Computed values

monoclinic Ca3La3Pd4 (space group C2, No. 5) | optB88-vdW | near-Fermi-level density of states (DOS, window half-width ≈ 0.4 eV): 0.741 states/eV per atom
Zr2N2Te (space group P63/mmc), (11-20) surface, 5.5 Å film | r2SCAN | ionisation energy: 5.78 eV